{"formula": "K3SO2", "sg": "P3", "xc": "GGA-PBE", "remark": "doubtful: the cell and its end members may not have kept one structure", "mixing enthalpy with respect to P6̄2m KS and P6̄2m KO [meV atom⁻¹]": -37.80}
{"formula": "K6SO5", "sg": "P31m", "xc": "PBE+D2", "remark": "doubtful: it includes the strain energy of another functional's geometry", "mixing enthalpy with respect to P6̄2m KS and P6̄2m KO [meV atom⁻¹]": -9.675}
{"formula": "trigonal K₃S₂O", "sg": "P3, no. 143", "xc": "DFT-LDA", "remark": "doubtful: the cell and its end members may not have kept one structure", "mixing enthalpy with respect to P6̄2m KS and P6̄2m KO [meV atom⁻¹]": -26.54}